Relaxed structures from a DFT study of Nb on Si's site at the C core of the basal 30° Shockley partial in SiC (P63mc)

They can include metastable forms and reference structures, such as a clean host or a free molecule. Learned potentials proposed many of the starting structures, and made any amorphous part.

The defect in the dipole's cell (C448NbSi447, charge -2, net moment 1 μB), relaxed in r2SCAN:
896
Lattice="19.1785 -20.1684 -0.681 18.2296 20.1684 0.7312 0 0 12.3107" pbc="T T T"
Nb 11.686 0.282 0.04
Si 20.82 -2.201 0.129
C 15.403 -0.338 0.067
C 17.265 -17.958 0.194
Si 20.832 -17.333 0.198
C 20.901 -5.355 0.24
Si 19.108 -4.731 0.227
C 19.059 -2.837 0.153
C 24.436 -2.8 0.183
Si 15.487 -2.224 0.185
Si 26.21 -2.138 0.195
C 15.549 -15.437 0.287
C 20.881 -15.441 0.251
Si 19.11 -14.811 0.262
C 19.138 -12.915 0.292
C 24.492 -12.918 0.316
Si 15.583 -12.291 0.326
Si 20.923 -12.29 0.293
C 15.593 -10.409 0.325
C 20.932 -10.398 0.303
Si 17.369 -9.775 0.303
Si 22.714 -9.762 0.324
C 17.365 -7.885 0.284
C 22.708 -7.861 0.317
Si 15.584 -7.264 0.299
Si 20.92 -7.245 0.283
C 15.568 -5.385 0.27
Si 13.784 -4.758 0.312
Si 24.475 -4.697 0.277
C 13.747 -2.878 0.271
C 13.804 -12.908 0.366
Si 26.284 -12.302 0.361
C 10.257 -10.394 0.431
C 26.285 -10.396 0.385
Si 12.037 -9.775 0.378
Si 28.07 -9.767 0.45
C 12.035 -7.898 0.36
Si 10.256 -7.278 0.421
Si 26.286 -7.211 0.391
C 10.253 -5.413 0.436
C 26.283 -5.299 0.358
C 28.067 -7.853 0.476
Si 8.475 -4.79 0.518
Si 29.896 -4.7 0.543
Si 10.228 -2.336 0.503
C 31.674 -5.35 0.597
C 8.462 -2.933 0.582
C 29.94 -2.802 0.604
C 3.22 -2.843 0.673
Si 5.007 -2.215 0.662
Si 31.753 -2.193 0.691
C 10.138 -0.569 0.758
C 5.074 -0.321 0.754
C 31.878 -0.298 0.839
Si 3.327 0.313 0.778
Si 8.592 0.266 0.78
Si 35.418 0.32 0.841
Si 30.141 0.343 0.911
C 3.417 2.205 0.876
Si 7.028 2.805 0.946
C 8.804 2.156 0.999
C 30.2 2.24 1.026
Si 33.737 2.843 0.963
C 7.069 4.705 0.999
Si 5.292 5.345 0.968
Si 28.479 2.971 1.142
Si 10.69 5.294 1.115
Si 32.015 5.372 1.071
C 10.687 7.218 1.122
C 12.495 4.686 1.249
C 28.489 4.825 1.164
Si 26.708 5.42 1.241
C 26.707 7.296 1.233
Si 12.47 7.851 1.201
Si 28.487 7.904 1.175
C 12.464 9.757 1.213
Si 24.927 10.402 1.231
C 24.93 12.28 1.229
Si 12.473 12.922 1.247
C 25 2.252 1.314
Si 12.492 2.748 1.3
C 17.865 4.724 1.349
C 23.183 4.752 1.319
Si 16.07 5.342 1.316
Si 21.403 5.371 1.338
C 16.052 7.244 1.277
C 21.384 7.264 1.307
Si 17.825 7.873 1.3
Si 23.153 7.897 1.284
C 17.818 9.764 1.291
C 23.15 9.776 1.268
Si 14.248 10.388 1.259
Si 19.596 10.398 1.293
C 14.254 12.291 1.282
C 19.604 12.292 1.303
Si 17.829 12.914 1.31
Si 23.162 12.913 1.275
C 17.853 14.804 1.343
C 23.177 14.794 1.308
Si 16.082 15.437 1.341
Si 21.415 15.434 1.344
Si 25.075 0.352 1.435
C 14.334 2.174 1.399
C 19.709 2.214 1.421
Si 17.913 2.831 1.415
Si 23.224 2.864 1.368
C 16.131 17.333 1.403
Si 17.922 17.963 1.422
C 23.348 -0.298 1.522
Si 19.809 0.318 1.527
C 17.996 19.858 1.5
C 18.069 -0.325 1.564
Si 14.464 0.267 1.6
C 19.924 -17.959 1.723
Si 18.163 -17.33 1.742
C 16.402 -2.855 1.726
C 21.736 -2.824 1.69
Si 18.152 -2.213 1.679
Si 23.504 -2.182 1.686
C 18.21 -15.441 1.796
Si 16.443 -14.807 1.826
Si 21.785 -14.812 1.801
C 21.812 -12.913 1.831
Si 18.25 -12.292 1.836
C 18.26 -10.406 1.84
Si 20.039 -9.769 1.839
C 14.704 -7.897 1.849
C 20.034 -7.874 1.824
Si 18.25 -7.256 1.816
C 18.232 -5.37 1.778
C 23.585 -5.335 1.818
Si 16.444 -4.744 1.791
Si 21.785 -4.719 1.773
C 27.209 -2.721 1.815
Si 12.86 -2.278 1.844
C 12.787 -0.444 1.797
C 16.469 -12.916 1.856
Si 12.923 -12.278 1.916
Si 23.602 -12.292 1.853
C 12.929 -10.404 1.908
C 23.608 -10.394 1.87
Si 14.705 -9.779 1.868
Si 25.393 -9.758 1.914
C 25.388 -7.845 1.92
Si 12.923 -7.281 1.887
Si 23.599 -7.23 1.86
C 12.917 -5.414 1.875
Si 27.193 -4.655 1.903
Si 9.365 -9.775 1.978
C 9.363 -7.903 1.967
Si 7.59 -7.278 2.033
Si 28.966 -7.224 2.033
Si 11.137 -4.801 1.975
C 11.117 -2.941 2.02
C 7.593 -5.412 2.064
C 28.977 -5.317 2.051
Si 5.838 -4.748 2.119
Si 29.052 -2.16 2.144
Si 32.582 -4.723 2.16
C 5.858 -2.86 2.186
C 32.631 -2.826 2.229
Si 2.349 -2.207 2.224
Si 7.64 -2.244 2.151
Si 34.431 -2.202 2.269
C 7.682 -0.35 2.297
C 2.414 -0.312 2.299
Si 0.664 0.318 2.32
Si 5.959 0.298 2.325
Si 27.636 0.549 2.347
C 34.516 -0.307 2.368
Si 32.76 0.328 2.404
Si 4.329 2.828 2.437
C 29.274 -0.294 2.456
C 6.094 2.191 2.455
C 32.841 2.217 2.497
C 4.38 4.722 2.492
Si 9.77 2.722 2.61
Si 31.09 2.86 2.567
C 9.785 4.651 2.625
C 31.122 4.747 2.616
Si 7.997 5.31 2.559
C 8.004 7.227 2.584
C 27.62 2.368 2.705
Si 29.368 5.417 2.695
C 29.375 7.292 2.705
Si 9.792 7.848 2.65
C 9.786 9.759 2.678
Si 11.569 10.392 2.742
Si 25.852 2.917 2.823
C 25.827 4.79 2.797
Si 13.389 5.322 2.783
Si 24.053 5.397 2.843
C 13.375 7.233 2.755
C 18.721 7.254 2.845
C 24.042 7.281 2.821
Si 15.152 7.862 2.804
Si 20.492 7.883 2.844
Si 25.816 7.904 2.779
C 15.144 9.759 2.803
C 20.486 9.77 2.83
C 25.815 9.775 2.763
Si 16.925 10.392 2.827
Si 22.263 10.404 2.812
C 11.569 12.302 2.771
C 16.932 12.291 2.844
C 22.269 12.291 2.817
Si 15.153 12.914 2.831
Si 20.498 12.916 2.843
C 11.591 2.113 2.861
C 22.36 2.229 2.926
Si 15.229 2.811 2.925
Si 20.577 2.846 2.945
C 15.189 4.709 2.854
C 20.528 4.735 2.888
Si 18.743 5.357 2.881
C 15.178 14.807 2.864
C 20.517 14.802 2.876
Si 18.751 15.436 2.892
C 26.057 -0.248 2.988
Si 22.45 0.334 3.041
C 17.042 2.202 2.963
C 18.793 17.33 2.951
C 15.445 -0.346 3.133
C 20.71 -0.313 3.085
Si 17.166 0.304 3.085
C 19.061 -2.839 3.232
Si 20.819 -2.201 3.208
C 17.264 -17.958 3.271
Si 20.827 -17.331 3.277
C 20.879 -15.44 3.33
Si 19.108 -14.81 3.34
C 15.58 -5.395 3.348
C 20.902 -5.356 3.319
Si 19.109 -4.732 3.305
C 24.452 -2.788 3.259
Si 15.506 -2.232 3.261
Si 26.238 -2.118 3.279
Si 11.794 0.203 3.252
C 15.549 -15.437 3.364
C 13.805 -12.909 3.444
C 19.137 -12.915 3.37
C 24.496 -12.921 3.393
Si 15.584 -12.292 3.403
Si 20.922 -12.29 3.371
C 15.594 -10.412 3.402
C 20.931 -10.399 3.381
Si 17.371 -9.777 3.38
Si 22.713 -9.764 3.402
C 12.036 -7.907 3.438
C 17.37 -7.889 3.361
C 22.707 -7.863 3.395
Si 15.59 -7.271 3.377
Si 20.92 -7.246 3.361
C 26.285 -5.298 3.434
Si 13.798 -4.782 3.396
Si 24.481 -4.69 3.354
C 13.778 -2.913 3.358
C 10.255 -10.396 3.509
C 26.286 -10.401 3.461
Si 12.037 -9.781 3.456
Si 28.07 -9.768 3.526
Si 10.252 -7.299 3.498
Si 26.286 -7.211 3.468
C 10.247 -5.444 3.513
C 28.067 -7.853 3.553
Si 8.481 -4.792 3.597
Si 29.895 -4.701 3.626
Si 10.243 -2.335 3.608
C 31.673 -5.35 3.675
C 8.474 -2.921 3.663
C 29.936 -2.804 3.694
Si 4.99 -2.217 3.74
C 3.21 -2.845 3.75
Si 31.749 -2.188 3.776
C 5.035 -0.323 3.832
C 31.859 -0.295 3.935
Si 3.304 0.314 3.856
Si 8.576 0.251 3.871
Si 35.419 0.32 3.918
Si 30.102 0.351 4.007
C 3.41 2.207 3.956
Si 7.028 2.799 4.027
Si 33.736 2.844 4.04
Si 5.296 5.342 4.045
C 8.802 2.136 4.085
C 30.203 2.238 4.11
C 7.075 4.698 4.077
Si 32.016 5.372 4.148
Si 7.11 7.859 4.118
C 10.213 -0.523 4.155
Si 28.473 2.927 4.229
C 28.484 4.801 4.246
Si 10.697 5.289 4.189
C 10.69 7.213 4.197
C 12.501 4.682 4.311
Si 26.71 5.414 4.319
C 26.708 7.292 4.311
Si 12.472 7.85 4.276
Si 28.485 7.905 4.253
C 12.464 9.756 4.29
C 23.149 9.775 4.346
Si 14.248 10.388 4.336
Si 24.926 10.399 4.31
C 24.928 12.277 4.31
Si 12.473 12.922 4.325
C 25 2.261 4.388
Si 12.527 2.775 4.388
Si 23.225 2.865 4.443
C 17.866 4.724 4.427
C 23.182 4.753 4.397
Si 16.072 5.342 4.391
Si 21.403 5.372 4.415
C 16.053 7.244 4.354
C 21.383 7.264 4.385
Si 17.826 7.873 4.377
Si 23.152 7.896 4.362
C 17.818 9.764 4.368
Si 19.597 10.398 4.371
C 14.253 12.291 4.359
C 19.604 12.292 4.381
Si 17.829 12.914 4.388
Si 23.16 12.91 4.354
C 17.853 14.804 4.421
C 23.172 14.79 4.386
Si 16.082 15.437 4.419
Si 21.41 15.432 4.422
Si 25.115 0.369 4.495
C 14.358 2.182 4.473
C 19.711 2.214 4.499
Si 17.916 2.831 4.492
C 16.13 17.332 4.48
Si 17.921 17.963 4.5
C 18.07 -0.324 4.647
C 23.369 -0.289 4.583
Si 14.54 0.281 4.641
Si 19.811 0.318 4.608
C 17.995 19.858 4.578
C 12.853 -0.384 4.742
C 19.921 -17.959 4.802
Si 18.161 -17.33 4.82
Si 21.787 -4.718 4.85
C 16.408 -2.855 4.808
C 21.741 -2.822 4.766
Si 18.156 -2.213 4.76
Si 23.509 -2.174 4.758
C 18.209 -15.441 4.874
Si 16.442 -14.808 4.904
Si 21.786 -14.812 4.878
C 16.468 -12.916 4.935
C 21.814 -12.913 4.908
Si 18.249 -12.292 4.914
Si 23.605 -12.295 4.93
C 18.26 -10.406 4.919
C 23.609 -10.395 4.947
Si 14.708 -9.783 4.947
Si 20.039 -9.77 4.917
C 14.71 -7.905 4.926
C 20.034 -7.875 4.902
Si 18.25 -7.257 4.894
Si 23.599 -7.231 4.936
C 18.234 -5.371 4.857
C 23.587 -5.335 4.892
Si 16.447 -4.745 4.87
C 27.2 -2.731 4.896
Si 12.885 -2.274 4.883
Si 12.923 -12.278 4.994
C 12.929 -10.405 4.988
Si 25.394 -9.76 4.991
C 25.389 -7.846 4.996
Si 12.931 -7.297 4.966
C 12.933 -5.439 4.952
Si 11.158 -4.846 5.03
Si 27.19 -4.658 4.981
C 11.174 -3.021 5.039
Si 9.364 -9.776 5.059
C 9.362 -7.904 5.051
Si 7.59 -7.276 5.111
Si 28.966 -7.226 5.11
C 7.592 -5.407 5.14
C 28.975 -5.321 5.129
Si 5.833 -4.752 5.195
Si 32.584 -4.725 5.237
Si 7.612 -2.246 5.222
Si 29.023 -2.149 5.223
C 5.843 -2.868 5.258
C 32.636 -2.829 5.305
Si 2.347 -2.208 5.304
Si 34.434 -2.202 5.346
C 7.611 -0.358 5.337
C 2.409 -0.313 5.384
C 34.524 -0.308 5.444
Si 0.66 0.318 5.402
Si 5.923 0.3 5.391
C 29.162 -0.263 5.517
Si 32.773 0.329 5.473
C 6.091 2.189 5.531
Si 4.328 2.83 5.515
C 32.845 2.219 5.575
Si 31.094 2.862 5.642
C 4.381 4.722 5.568
Si 8.003 5.305 5.636
Si 9.798 2.725 5.68
C 9.795 4.65 5.698
C 31.124 4.749 5.693
C 8.007 7.223 5.662
Si 9.793 7.846 5.727
C 27.591 2.372 5.778
Si 29.37 5.419 5.765
C 13.375 7.231 5.828
C 29.376 7.293 5.78
C 9.786 9.758 5.754
C 25.814 9.774 5.841
Si 11.569 10.392 5.819
C 11.569 12.302 5.848
C 10.248 -0.524 5.92
C 11.642 2.148 5.927
Si 25.837 2.928 5.899
C 15.192 4.712 5.932
C 25.821 4.796 5.877
Si 13.391 5.322 5.858
Si 24.049 5.4 5.921
C 18.722 7.254 5.923
C 24.04 7.282 5.899
Si 15.152 7.861 5.88
Si 20.492 7.883 5.922
Si 25.816 7.903 5.856
C 15.144 9.758 5.881
C 20.486 9.77 5.908
Si 16.925 10.392 5.905
Si 22.263 10.403 5.891
C 16.932 12.29 5.922
C 22.268 12.29 5.896
Si 15.154 12.913 5.908
Si 20.497 12.915 5.922
C 15.179 14.806 5.942
C 25.951 -0.285 6.045
C 17.045 2.204 6.042
C 22.364 2.229 6.004
Si 15.237 2.816 6.007
Si 20.58 2.846 6.023
C 20.53 4.735 5.966
Si 18.744 5.358 5.959
C 20.516 14.801 5.955
Si 18.75 15.436 5.971
C 18.791 17.33 6.03
Si 22.464 0.335 6.111
Si 27.591 0.554 6.142
C 15.43 -0.338 6.213
C 20.721 -0.313 6.161
Si 11.887 0.251 6.178
Si 17.163 0.306 6.168
C 19.065 -2.838 6.311
C 24.436 -2.8 6.338
Si 15.506 -2.226 6.338
Si 20.824 -2.2 6.285
C 17.263 -17.958 6.351
Si 20.828 -17.332 6.354
C 15.548 -15.437 6.443
C 20.88 -15.441 6.407
Si 19.109 -14.81 6.417
C 19.138 -12.915 6.448
Si 20.923 -12.291 6.448
C 17.367 -7.886 6.44
Si 20.921 -7.245 6.439
C 15.574 -5.387 6.426
C 20.903 -5.356 6.396
Si 19.111 -4.731 6.383
Si 24.475 -4.696 6.432
C 13.767 -2.882 6.425
Si 26.21 -2.137 6.351
C 13.804 -12.908 6.523
C 24.499 -12.925 6.47
Si 15.583 -12.292 6.483
C 15.594 -10.411 6.483
C 20.932 -10.399 6.459
C 26.287 -10.401 6.538
Si 12.036 -9.78 6.535
Si 17.37 -9.776 6.459
Si 22.714 -9.763 6.479
C 12.034 -7.906 6.516
C 22.708 -7.861 6.472
Si 15.586 -7.267 6.455
Si 26.286 -7.211 6.546
C 26.283 -5.298 6.513
Si 13.791 -4.766 6.468
Si 10.268 -2.323 6.516
C 10.256 -10.397 6.589
Si 28.07 -9.768 6.604
C 28.067 -7.853 6.631
Si 10.253 -7.289 6.58
C 10.252 -5.428 6.587
Si 8.486 -4.779 6.667
Si 29.896 -4.699 6.699
C 8.492 -2.905 6.714
C 31.674 -5.35 6.752
C 3.213 -2.845 6.829
C 29.94 -2.802 6.759
Si 4.995 -2.217 6.819
Si 31.754 -2.193 6.847
Si 8.673 0.231 6.801
C 5.041 -0.325 6.913
Si 3.309 0.314 6.939
C 31.878 -0.298 6.994
Si 35.416 0.32 6.999
C 3.411 2.205 7.033
Si 30.142 0.343 7.067
C 8.845 2.113 7.145
Si 7.05 2.78 7.098
Si 33.736 2.844 7.119
Si 5.302 5.335 7.122
C 30.2 2.24 7.182
C 7.086 4.686 7.152
Si 32.015 5.372 7.227
Si 7.112 7.859 7.195
Si 28.479 2.971 7.298
C 28.489 4.825 7.32
Si 10.698 5.294 7.27
C 10.689 7.217 7.275
Si 28.486 7.903 7.331
C 12.503 4.695 7.389
Si 26.708 5.419 7.396
C 16.053 7.245 7.431
C 26.707 7.295 7.389
Si 12.472 7.853 7.351
Si 23.153 7.897 7.44
C 12.464 9.758 7.366
C 17.818 9.765 7.446
C 23.15 9.776 7.425
Si 14.248 10.388 7.414
Si 19.597 10.398 7.449
Si 24.927 10.401 7.389
C 14.254 12.291 7.437
C 24.929 12.28 7.388
Si 12.473 12.922 7.402
Si 23.161 12.911 7.433
C 25 2.252 7.469
Si 12.534 2.792 7.472
Si 23.224 2.864 7.524
C 17.866 4.725 7.505
C 23.182 4.752 7.476
Si 16.073 5.344 7.471
Si 21.402 5.371 7.494
C 21.384 7.264 7.463
Si 17.826 7.873 7.455
C 19.604 12.292 7.459
Si 17.829 12.914 7.466
C 17.852 14.804 7.5
C 23.174 14.791 7.466
Si 16.082 15.437 7.497
Si 21.412 15.433 7.5
Si 25.076 0.352 7.591
C 14.357 2.19 7.551
C 19.711 2.215 7.576
Si 17.916 2.833 7.572
C 16.129 17.333 7.56
Si 17.92 17.963 7.58
C 18.076 -0.324 7.719
C 23.349 -0.298 7.679
Si 14.489 0.29 7.715
Si 19.814 0.319 7.683
C 17.993 19.858 7.661
C 21.737 -2.824 7.848
Si 18.156 -2.212 7.836
Si 23.504 -2.182 7.842
C 12.746 -0.354 7.768
C 19.924 -17.96 7.88
Si 18.163 -17.33 7.898
C 18.232 -5.37 7.934
Si 16.445 -4.743 7.947
Si 21.785 -4.719 7.929
C 16.406 -2.853 7.883
Si 12.85 -2.239 7.948
C 18.21 -15.441 7.951
Si 16.444 -14.807 7.982
Si 21.788 -14.815 7.954
C 16.469 -12.916 8.013
C 21.814 -12.915 7.985
Si 18.25 -12.292 7.992
Si 23.604 -12.294 8.006
C 18.26 -10.405 7.997
C 23.609 -10.395 8.024
Si 14.704 -9.776 8.024
Si 20.039 -9.769 7.994
C 14.7 -7.892 8.003
C 20.034 -7.874 7.98
Si 12.918 -7.274 8.041
Si 18.25 -7.255 7.972
Si 23.599 -7.23 8.015
C 12.908 -5.404 8.022
C 23.586 -5.334 7.973
C 27.209 -2.721 7.97
Si 12.923 -12.277 8.073
C 12.928 -10.403 8.066
Si 9.365 -9.771 8.137
Si 25.393 -9.758 8.067
C 9.364 -7.897 8.129
C 25.389 -7.845 8.074
Si 11.134 -4.766 8.099
Si 27.193 -4.655 8.058
C 11.109 -2.884 8.094
Si 7.593 -7.268 8.188
Si 28.966 -7.224 8.188
C 7.601 -5.396 8.215
C 28.977 -5.317 8.206
Si 5.843 -4.744 8.271
Si 32.582 -4.724 8.316
C 5.869 -2.858 8.33
Si 7.658 -2.236 8.293
Si 29.052 -2.16 8.3
C 32.631 -2.826 8.385
Si 2.351 -2.207 8.382
Si 34.431 -2.202 8.425
C 7.738 -0.353 8.366
Si 5.996 0.291 8.44
C 2.415 -0.313 8.463
C 34.516 -0.307 8.526
Si 0.665 0.318 8.48
Si 27.636 0.549 8.503
C 29.274 -0.294 8.611
Si 32.76 0.328 8.56
C 6.106 2.184 8.6
Si 4.338 2.823 8.587
C 4.385 4.718 8.644
C 32.841 2.217 8.653
Si 31.09 2.86 8.723
Si 8.001 5.307 8.715
C 8.005 7.227 8.74
Si 9.796 2.717 8.762
C 9.791 4.653 8.774
C 31.122 4.747 8.772
Si 9.791 7.851 8.804
C 9.785 9.76 8.831
C 27.62 2.368 8.861
Si 13.393 5.341 8.934
Si 29.368 5.417 8.851
C 13.376 7.244 8.903
C 29.375 7.292 8.862
Si 25.817 7.904 8.934
C 25.816 9.776 8.919
Si 11.569 10.392 8.897
C 11.57 12.302 8.926
C 11.637 2.166 8.993
Si 25.852 2.917 8.979
C 15.189 4.715 9.009
C 20.528 4.735 9.044
C 25.827 4.79 8.953
Si 18.742 5.358 9.038
Si 24.053 5.397 8.999
C 18.721 7.254 9.001
C 24.043 7.281 8.977
Si 15.153 7.866 8.958
Si 20.492 7.883 9
C 15.145 9.762 8.959
C 20.486 9.77 8.986
Si 16.926 10.393 8.983
Si 22.263 10.404 8.968
C 16.932 12.291 8.999
C 22.268 12.291 8.974
Si 15.153 12.914 8.986
Si 20.497 12.916 9
C 15.178 14.807 9.02
C 20.517 14.802 9.034
Si 18.752 15.436 9.049
C 26.058 -0.248 9.145
C 17.042 2.205 9.12
C 22.359 2.229 9.082
Si 15.232 2.818 9.09
Si 20.576 2.846 9.102
C 18.794 17.33 9.108
C 20.708 -0.313 9.243
Si 17.159 0.307 9.232
Si 22.449 0.334 9.198
C 15.429 -0.335 9.264
Si 11.826 0.262 9.292
C 17.264 -17.958 9.427
Si 20.834 -17.335 9.43
C 19.058 -2.837 9.39
C 24.453 -2.788 9.415
Si 15.492 -2.224 9.408
Si 20.818 -2.2 9.365
Si 26.238 -2.118 9.435
C 15.549 -15.437 9.52
C 20.882 -15.442 9.484
Si 19.111 -14.811 9.495
C 19.138 -12.916 9.525
C 24.494 -12.919 9.547
Si 20.924 -12.291 9.525
C 20.932 -10.399 9.536
Si 17.369 -9.774 9.536
C 17.365 -7.885 9.517
C 22.707 -7.862 9.55
Si 15.584 -7.264 9.532
Si 20.92 -7.245 9.517
C 15.57 -5.387 9.501
C 20.901 -5.355 9.475
Si 13.787 -4.763 9.537
Si 19.107 -4.73 9.462
Si 24.481 -4.69 9.509
C 13.754 -2.891 9.479
C 13.805 -12.908 9.6
Si 15.584 -12.29 9.559
C 15.593 -10.408 9.558
C 26.285 -10.396 9.614
Si 12.036 -9.773 9.612
Si 22.714 -9.763 9.556
C 12.034 -7.895 9.593
Si 26.286 -7.211 9.623
C 26.285 -5.298 9.589
C 10.257 -10.392 9.666
Si 28.07 -9.767 9.681
C 28.067 -7.853 9.708
Si 10.257 -7.27 9.652
C 10.257 -5.401 9.66
Si 8.489 -4.763 9.75
Si 10.253 -2.24 9.69
C 10.263 -0.444 9.693
C 31.673 -5.35 9.831
Si 29.895 -4.701 9.781
C 8.491 -2.894 9.809
C 29.936 -2.804 9.849
C 3.223 -2.842 9.904
Si 5.012 -2.215 9.891
Si 31.748 -2.189 9.931
C 5.085 -0.323 9.974
Si 3.334 0.312 10.007
Si 8.669 0.263 9.963
C 31.858 -0.295 10.091
Si 35.42 0.32 10.075
C 3.421 2.204 10.108
Si 30.101 0.351 10.162
C 8.805 2.156 10.225
Si 7.036 2.8 10.172
Si 33.737 2.844 10.196
C 7.072 4.703 10.229
Si 5.296 5.343 10.198
C 30.203 2.238 10.266
Si 10.688 5.306 10.347
Si 32.016 5.373 10.304
Si 7.106 7.866 10.271
Si 28.473 2.927 10.385
C 28.484 4.801 10.401
C 10.685 7.225 10.351
Si 12.471 7.852 10.432
Si 28.486 7.907 10.409
C 12.464 9.757 10.445
C 25 2.261 10.543
Si 12.51 2.836 10.527
C 12.502 4.727 10.457
Si 26.711 5.415 10.474
C 16.05 7.245 10.51
C 21.384 7.264 10.54
C 26.709 7.293 10.466
Si 17.825 7.873 10.533
Si 23.153 7.898 10.517
C 17.818 9.764 10.524
C 23.15 9.776 10.501
Si 14.248 10.389 10.492
Si 19.596 10.398 10.527
Si 24.927 10.403 10.464
C 14.253 12.292 10.515
C 19.604 12.292 10.537
C 24.93 12.281 10.463
Si 12.473 12.922 10.48
Si 17.829 12.914 10.544
Si 23.162 12.914 10.509
C 23.178 14.795 10.541
C 14.343 2.194 10.631
Si 23.224 2.865 10.599
C 17.863 4.724 10.584
C 23.182 4.753 10.552
Si 16.069 5.343 10.551
Si 21.402 5.372 10.571
C 17.853 14.804 10.577
Si 16.083 15.437 10.574
Si 21.416 15.435 10.576
C 16.131 17.332 10.636
C 23.368 -0.289 10.739
Si 25.115 0.369 10.651
C 19.707 2.214 10.656
Si 17.912 2.831 10.652
Si 17.923 17.963 10.656
C 17.997 19.858 10.736
C 12.869 -0.42 10.758
C 18.053 -0.323 10.801
Si 14.524 0.284 10.79
Si 19.8 0.318 10.763
C 21.74 -2.821 10.922
Si 18.145 -2.211 10.914
Si 23.508 -2.174 10.914
C 19.927 -17.96 10.956
Si 18.164 -17.331 10.975
C 18.211 -15.442 11.029
Si 21.787 -14.813 11.033
Si 18.248 -7.254 11.049
C 18.228 -5.368 11.012
C 23.586 -5.335 11.047
Si 16.438 -4.74 11.024
Si 21.787 -4.717 11.005
C 16.391 -2.849 10.96
Si 12.865 -2.253 11.024
Si 16.444 -14.808 11.059
C 16.469 -12.916 11.089
C 21.813 -12.913 11.063
Si 12.923 -12.275 11.148
Si 18.25 -12.292 11.069
Si 23.603 -12.292 11.085
C 12.928 -10.401 11.142
C 18.26 -10.405 11.074
C 23.608 -10.393 11.102
Si 14.704 -9.775 11.102
Si 20.038 -9.769 11.072
Si 25.393 -9.758 11.146
C 14.702 -7.893 11.081
C 20.032 -7.874 11.057
Si 12.922 -7.272 11.12
Si 23.599 -7.23 11.091
C 12.915 -5.404 11.102
Si 27.19 -4.658 11.136
C 27.2 -2.731 11.052
Si 9.367 -9.767 11.212
C 9.367 -7.891 11.202
C 25.389 -7.845 11.152
Si 11.14 -4.775 11.19
C 11.122 -2.914 11.214
Si 7.592 -7.271 11.262
Si 28.966 -7.226 11.266
C 7.597 -5.404 11.288
C 28.974 -5.321 11.285
Si 5.842 -4.744 11.35
Si 32.584 -4.725 11.393
C 5.864 -2.857 11.413
Si 7.648 -2.233 11.38
Si 29.023 -2.149 11.379
C 32.636 -2.829 11.46
Si 2.357 -2.207 11.457
Si 34.433 -2.202 11.501
C 2.428 -0.312 11.534
C 7.71 -0.344 11.489
Si 5.986 0.298 11.536
C 34.524 -0.308 11.599
Si 0.672 0.317 11.555
Si 32.772 0.329 11.629
C 29.162 -0.264 11.672
C 6.101 2.192 11.682
C 32.845 2.219 11.73
Si 4.336 2.827 11.667
C 4.382 4.722 11.723
Si 9.74 2.788 11.816
Si 31.094 2.862 11.797
C 31.124 4.749 11.848
Si 7.982 5.333 11.792
C 7.994 7.243 11.817
C 27.591 2.372 11.934
C 9.756 4.701 11.854
Si 29.37 5.42 11.92
C 29.376 7.294 11.935
Si 9.788 7.851 11.884
C 9.785 9.761 11.911
C 11.548 2.353 12.022
C 25.821 4.797 12.032
Si 13.383 5.323 12.025
C 13.372 7.234 11.989
Si 15.15 7.862 12.038
Si 25.817 7.906 12.011
C 15.144 9.759 12.037
C 25.817 9.778 11.995
Si 11.569 10.392 11.976
Si 22.263 10.404 12.045
C 11.57 12.302 12.004
Si 25.837 2.928 12.054
C 15.185 4.71 12.091
C 20.529 4.735 12.121
Si 18.742 5.357 12.115
Si 24.05 5.401 12.076
C 18.721 7.254 12.078
C 24.042 7.284 12.054
Si 20.492 7.883 12.077
C 20.487 9.77 12.063
Si 16.925 10.392 12.061
C 16.932 12.29 12.077
C 22.269 12.292 12.05
Si 15.154 12.913 12.064
Si 20.498 12.917 12.077
C 15.179 14.806 12.097
C 20.519 14.803 12.11
Si 18.753 15.437 12.126
C 25.95 -0.285 12.2
C 17.035 2.203 12.2
C 22.363 2.229 12.159
Si 15.221 2.811 12.169
Si 20.578 2.845 12.179
C 18.797 17.331 12.184
C 20.715 -0.313 12.315
Si 17.142 0.305 12.328
Si 22.46 0.334 12.265
Si 27.591 0.554 12.297
